{"compound": "C2GePb3(11-20)", "space_group": "P3m1, trigonal", "system": "8.0 Å thick film", "method": "DFT (LDA)", "remark": "doubtful: the gap is so narrow that the bands may be crossed or inverted", "calculated lowest direct bandgap [eV]": 0.165}
{"compound": "Al2InP3", "space_group": "Imm2, orthorhombic", "method": "DFT (r2SCAN)", "calculated lowest direct bandgap [eV]": 1.973}